First-principles data

* Al<sub>2</sub>CrRu<sub>3</sub> [No. 65]: WC (remark: doubtful: it includes the strain energy of another functional's geometry) formation enthalpy -0.46 eV per atom
* Al<sub>9</sub>Mn<sub>3</sub>Si [No. 194]: MACE-MPA-0 (machine-learned potential) formation enthalpy -0.31 eV per atom